Simulation summary

C12H12N2Te2 (P-1)
functional: r²SCANh
remark: doubtful: the cell may not be fully relaxed
calculated lowest direct bandgap: 2.117 eV